Simulation summary

- 3C-carborundum, Mn_i, in the lowest form on its migration path: PBEsol (remark: not checked against measurements) defect relaxation volume in charge state +2 at EF = E_VBM 11.1 Å^3, relaxation volume ΔV_rel of the +2 charge state, Fermi energy at the conduction band edge 9.8 Å^3
- Mo3Al in Pm-3n, off-center N_Mo: r2SCAN (remark: another form has nearly the same energy) Ω_rel (supercell size: 216 sites) -2.4 Å^3, shortest defect–Mo distance 1.97 Å, off-center displacement of the N defect atom 1.23 Å
- wurtzite beryllium monoxide, V_O-H_i complex, in its lowest form at each charge: HSE06 (remark: not checked against measurements) defect relaxation volume in charge state -1 at EF = E_VBM 3.5 Å^3, relaxation volume ΔV_rel of the -1 charge state, Fermi energy at the conduction band edge -4.5 Å^3, rate of change of the formation energy with equibiaxial tensile strain in (001), charge -1, Fermi level at the top of the valence band -115 meV/%, strain sensitivity of the defect formation energy under [100] uniaxial tensile stress, signed minimum over orientations (q = -1, Fermi level at VBM) -62 meV/%, maximum strain derivative of the defect formation energy over orientations, uniaxial tension along [100], charge state -1, Fermi level at the VBM -34 meV/%
- monoclinic zirconium oxide, Ti_Zr-V_Zr complex, in the lowest form on its migration path: r2SCAN (remark: a rival form or path lies close; an unsure charge correction; not checked against measurements) defect relaxation volume in charge state -4 at EF = E_VBM 8.4 Å^3, relaxation volume ΔV_rel of the -4 charge state, Fermi energy at the conduction band edge 8.0 Å^3
- HfO2 in Pca21, F on O's site next to a vacancy of Hf, in its lowest form at each charge: r2SCAN (remark: not checked against measurements) defect relaxation volume in charge state -3 at EF = E_VBM 7.3 Å^3, relaxation volume ΔV_rel of the -3 charge state, Fermi energy at the conduction band edge 1.9 Å^3, rate of change of the formation energy with equibiaxial tensile strain in (001), charge -3, Fermi level at the top of the valence band -77 meV/%, strain sensitivity of the charged-state formation energy at the VBM, q = -3, uniaxial tensile stress along [100], signed per unit tensile strain 20 meV/%
- alpha-quartz germanium oxide, Y_Ge, in its lowest form at each charge: HSE06 (remark: not checked against measurements) defect relaxation volume in charge state -1 at EF = E_VBM 26.7 Å^3, relaxation volume ΔV_rel of the -1 charge state, Fermi energy at the conduction band edge 17.7 Å^3, rate of change of the formation energy with equibiaxial tensile strain in (001), charge -1, Fermi level at the top of the valence band -99 meV/%, strain sensitivity of the defect formation energy under [100] uniaxial tensile stress, signed minimum over orientations (q = -1, Fermi level at VBM) -61 meV/%, maximum strain derivative of the defect formation energy over orientations, uniaxial tension along [100], charge state -1, Fermi level at the VBM 11 meV/%
- zirconium disilicide (ZrSi2) in Cmcm, V_Si, site of multiplicity 4 and symmetry m2m, lowest such form found: r2SCAN Ω_rel (supercell size: 96 sites) -4.5 Å^3
- titanium trialuminide (Al3Ti) in I4/mmm, Si_Al, the 4d Al site, D022 structure: r2SCAN Ω_rel (supercell size: 256 sites) -4.4 Å^3, shortest defect–Al distance 2.68 Å, Bader charge of the Si defect atom -1.87 e
- indium gallium zinc oxide (InGaZnO4) in P2/m, H_i, with its cations ordered, in its lowest form at each charge: DD-r2SCAN (remark: not checked against measurements) defect relaxation volume in charge state +1 at EF = E_VBM 5.6 Å^3, relaxation volume ΔV_rel of the +1 charge state, Fermi energy at the conduction band edge 9.3 Å^3, rate of change of the formation energy with equibiaxial tensile strain in (001), charge +1, Fermi level at the top of the valence band 63 meV/%, strain sensitivity of the charged-state formation energy at the VBM, q = +1, uniaxial tensile stress along [100], signed per unit tensile strain 0 meV/%
- copper dialuminide (CuAl2) in I4/mcm, interstitial bromine (Br_i) diffusion, at the highest saddle for diffusion along [001], Br next to 5 Al, host Al displaced off the lattice sites: r2SCAN (remark: rough, from a coarse k-mesh) Ω_rel 34.1 Å^3
- elemental tantalum (Ta) in Im-3m, Nb_Ta: r2SCAN Ω_rel (supercell size: 216 sites) 0.0 Å^3, shortest defect–Ta distance 2.85 Å, Bader charge of the Nb defect atom 0.16 e
- ruthenium monosilicide (RuSi) in Pm-3m, F bound to the Si vacancy, F next to 8 Ru and 6 Si: r2SCAN (remark: rough, from a coarse k-mesh) Ω_rel 0.4 Å^3
- Ni2Al3 in P-3m1, off-center O on Al's site, the 1a Al site: r2SCAN Ω_rel (supercell size: 180 sites) -0.2 Å^3, shortest defect–Al distance 1.80 Å, off-center displacement of the O defect atom 1.23 Å, Bader charge of the O defect atom -1.32 e
- calcium disilicide (CaSi2) in R-3m, C_Si, the 6c Si site whose nearest neighbor is Si at 2.38 Å: r2SCAN Ω_rel (supercell size: 192 sites) -24.5 Å^3, shortest defect–Si distance 2.01 Å, off-center displacement of the C defect atom 0.25 Å, Bader charge of the C defect atom -2.44 e
- CuAl in C2/m, V_Cu, site of multiplicity 4 and symmetry m, lowest such form found, cell with β = 125°: r2SCAN Ω_rel (supercell size: 100 sites) -4.1 Å^3
- wurtzite AlN in P63mc, Si on Al's site next to a vacancy of Al, in its lowest form at each charge: r2SCAN (remark: not checked against measurements) defect relaxation volume for q = 0 -0.3 Å^3, dE_f/dε for biaxial strain in the (001) plane, tension positive, q = 0 -18 meV/%, strain sensitivity of the defect formation energy under [100] uniaxial tensile stress, signed minimum over orientations (q = 0) -35 meV/%, dE_f/dε for uniaxial stress ∥ [100] (ε > 0 in tension, q = 0, max. over orientations) 22 meV/%
- cubic indium monophosphide in F-43m, As_P-V_P complex, in the lowest form on its migration path: r2SCAN (remark: a rival form or path lies close; this method missed its lab check) defect relaxation volume in charge state +1 at EF = E_VBM -3.1 Å^3, relaxation volume ΔV_rel of the +1 charge state, Fermi energy at the conduction band edge 10.6 Å^3
- hexagonal gallium mononitride, Pt_Ga, in its lowest form at each charge: HSE06 (remark: not checked against measurements) defect relaxation volume in charge state +1 at EF = E_VBM 5.4 Å^3, relaxation volume ΔV_rel of the +1 charge state, Fermi energy at the conduction band edge 11.5 Å^3, rate of change of the formation energy with equibiaxial tensile strain in (001), charge +1, Fermi level at the top of the valence band -189 meV/%, strain sensitivity of the defect formation energy under [100] uniaxial tensile stress, signed minimum over orientations (q = +1, Fermi level at VBM) -78 meV/%, maximum strain derivative of the defect formation energy over orientations, uniaxial tension along [100], charge state +1, Fermi level at the VBM -57 meV/%
- wurtzite zinc monoxide in P6_3mc, Ru_Zn, in its lowest form at each charge: HSEsol (remark: not checked against measurements) defect relaxation volume for q = 0 6.0 Å^3, dE_f/dε for biaxial strain in the (001) plane, tension positive, q = 0 -74 meV/%, strain sensitivity of the defect formation energy under [100] uniaxial tensile stress, signed minimum over orientations (q = 0) -36 meV/%, dE_f/dε for uniaxial stress ∥ [100] (ε > 0 in tension, q = 0, max. over orientations) -12 meV/%
- B1 magnesium monoxide, S_O, in its lowest form at each charge: r2SCAN (remark: not checked against measurements) defect relaxation volume in charge state +1 at EF = E_VBM 16.6 Å^3, relaxation volume ΔV_rel of the +1 charge state, Fermi energy at the conduction band edge 26.4 Å^3
- Re2Al in I4/mmm, off-center O on Re's site: r2SCAN Ω_rel (supercell size: 216 sites) -0.5 Å^3, shortest defect–Al distance 2.01 Å, off-center displacement of the O defect atom 1.35 Å, Bader charge of the O defect atom -1.70 e
- zinc-blende GaAs in F-43m, interstitial Ti, in its lowest form at each charge: DD-r2SCAN defect relaxation volume in charge state +2 at EF = E_VBM 16.1 Å^3, relaxation volume ΔV_rel of the +2 charge state, Fermi energy at the conduction band edge 52.6 Å^3, rate of change of the formation energy with equibiaxial tensile strain in (001), charge +2, Fermi level at the top of the valence band -86 meV/%, strain sensitivity of the defect formation energy under [110] uniaxial tensile stress, signed minimum over orientations (q = +2, Fermi level at VBM) -45 meV/%, maximum strain derivative of the defect formation energy over orientations, uniaxial tension along [110], charge state +2, Fermi level at the VBM -40 meV/%
- diamond-cubic germanium, C_Ge, in its lowest form at each charge: r2SCAN defect relaxation volume for q = 0 -27.0 Å^3, dE_f/dε for biaxial strain in the (001) plane, tension positive, q = 0 157 meV/%, strain derivative of the defect formation energy under uniaxial tension along [110], charge state 0 77 meV/%
- bcc molybdenum, Nb_Mo: RPBE (remark: the same calculation in PBEsol missed its lab check) Ω_rel 2.1 Å^3, biaxial strain coefficient of the formation energy, (110) plane, tensile strain positive -36 meV/%, strain derivative of the defect formation energy under uniaxial tension along [100] -16 meV/%